a learned potential, harmonic, on a structure that the potential relaxed and DFT didn't predicts that NaBe4P3 in Cmcm (element: Na) has a lowest zone-center optical phonon frequency (MLIP, imaginary shown as negative) of 106 cm^-1, an ω_max(Γ) (MLIP, no LO-TO splitting) of 635 cm^-1, a phonon ω_min over cell-doubling q (ML potential, < 0 if imaginary) of 75 cm^-1, a wavenumber of the largest imaginary mode from a machine-learned force field (written as negative, 0 if absent) of 0 cm^-1, a phonon ω_max (MLIP) of 650 cm^-1 and an average vibrational frequency calculated with a machine-learned force field of 352 cm^-1.